Computed values

| Formula | Symmetry | System | Functional | Remark | Formation energy E_f [eV] |
|---|---|---|---|---|---|
| LaNi2Al3 | P6/mmm | neutral Al vacancy, 36-atom cell, from the pure elements | PET-OMat-S (machine-learned potential) | - | 2.11 |
| Hf2TiGeO8 | P2/m | F_i^{×}, 24-atom cell, from the pure elements | SevenNet-0 (machine-learned potential) | - | 0.74 |
| In5GaP3As3 | Cm | neutral In vacancy (site 5 of 5), 36-atom cell, from the pure elements | SevenNet-l3i5 (machine-learned potential) | - | 2.29 |
| TaSn3Se8 | P-3m1 | Se_Sn^{×} (site 2 of 2), 36-atom cell, from the pure elements | rev-vdW-DF2 | - | 1.35 |
| SrGeF6 | R-3 | Cu_i^{×}, 32-atom cell, from the pure elements | DFT (PBEsol) | - | 2.97 |
| Ba2F2BrI | P4mm | Vac_F^{×}, 24-atom cell, from the pure elements | DFT (r2SCAN) | - | 6.56 |
| MgMnAu14 | P4/mmm | neutral Au vacancy (site 2 of 5), 32-atom cell, from the pure elements | r²SCAN+rVV10 | doubtful: it includes the strain energy of another functional's geometry | 0.67 |
| SmBi2O4Br | P4/mmm | Vac_Br^{×}, 32-atom cell, from the pure elements | DFT (PBEsol) | - | 2.48 |
| La12Y3Sc | P4/mmm | neutral La vacancy (site 3 of 5), 32-atom cell, from the pure elements | SG4 | doubtful: it includes the strain energy of another functional's geometry | 2.03 |
| InGaAl2P4 | P-4m2 | Vac_In^{×}, 32-atom cell, from the pure elements | DFT (PBEsol) | doubtful | 4.18 |
| TaIr2Cu | P4/mmm | Ta_Cu^{×}, 32-atom cell, from the pure elements | r²SCAN+SOC | doubtful: it includes the strain energy of another functional's geometry | -0.01 |
| VFePtPd | I-4m2 | Va_Pt^{×}, 32-atom cell, from the pure elements | DFT (r2SCAN) | doubtful | 2.55 |
| TiZrCN | R3m | Vac_Ti^{×}, 28-atom cell, from the pure elements | SG4 | doubtful: it includes the strain energy of another functional's geometry | 6.37 |
| Ta2W3Mo2 | C2/m | Vac_W^{×} (8-fold site), 28-atom cell, from the pure elements | DFT (r2SCAN) | doubtful | 4.08 |
| TiV3C2P2 | P3m1 | neutral V vacancy (site 2 of 3), 32-atom cell, from the pure elements | DFT (r2SCAN) | - | 4.22 |
| MnPt3O8 | - | Vac_O^{×} (next to 1 Mn and 2 Pt) in a sheet, 36-atom cell, from the pure elements | r²SCAN+rVV10 | not the ground state | 2.62 |
| Ga6N5P | R3 | P_Ga^{×} (site 4 of 4), 24-atom cell, from the pure elements | DFT (r2SCAN) | - | 3.90 |
| ZrTi4NbN6 | P3m1 | Vac_Nb^{×}, 48-atom cell, from the pure elements | r²SCAN+D3(BJ)-ATM | - | 1.21 |
| La2Cl5At | Pm | Cl_At^{×}, 32-atom cell, from the pure elements | DFT-LDA | doubtful: it includes the strain energy of another functional's geometry | -1.24 |
| Nb2Pd9Bi | P4/mmm | Vac_Pd^{×} (site 1 of 4), 24-atom cell, from the pure elements | r²SCAN+rVV10 | - | 0.71 |
| RbCuF3 | P4/mbm | Rb_i^{×}, 30-atom cell, from the pure elements | hybrid DFT (HSE06) | doubtful: it includes the strain energy of another functional's geometry | 1.51 |
| BaScB2O6 | R-3 | neutral Sc interstitial, 30-atom cell, from the pure elements | optB88-vdW | doubtful: it includes the strain energy of another functional's geometry | -8.07 |
| filled β-Mn-type Mo3Ni2N | - | Vac_Mo^{×}, 24-atom cell, from the pure elements | r²SCAN+rVV10 | doubtful: it includes the strain energy of another functional's geometry | 2.74 |
| Ca2TaPt3Si4 | P-4m2 | neutral Ta vacancy, 40-atom cell, from the pure elements | vdW-DF-cx | doubtful: it includes the strain energy of another functional's geometry | 1.55 |
| Sn5S6Se4 | P-3m1 | Vac_S^{×} (site 2 of 3), 45-atom cell, from the pure elements | r²SCAN+rVV10 | - | 1.83 |
| Ba4SrSn3O12 | Im-3m | H_i^{×}, 40-atom cell, from the pure elements | DFT (r2SCAN) | - | -1.61 |
| LaRuIrP2 | P4/nmm | H_i^{×}, 30-atom cell, from the pure elements | hybrid DFT (HSE06) | doubtful: it includes the strain energy of another functional's geometry | 0.47 |
| SnGe3 | R3m | Vac_Sn^{×} (site 2 of 2), 32-atom cell, Ge-rich | DFT-LDA | doubtful: it includes the strain energy of another functional's geometry | 3.05 |
| Ta5WCN5 | Pm | neutral Ta vacancy (site 5 of 5), 24-atom cell, from the pure elements | PET-OMAD-S (machine-learned potential) | - | 3.73 |
| Mo2Ge3 | C2/m | Mo_i^{×}, 30-atom cell, Mo-rich | MACE-MPA-0 (machine-learned potential) | - | 0.77 |
| In3Al3P4Sb2 | P1 | neutral O interstitial, 24-atom cell, from the pure elements | DFT (r2SCAN) | - | -1.82 |
| Y4ScSe7 | Cm | neutral Y vacancy (site 2 of 4), 36-atom cell, from the pure elements | DFT (r2SCAN) | - | 2.87 |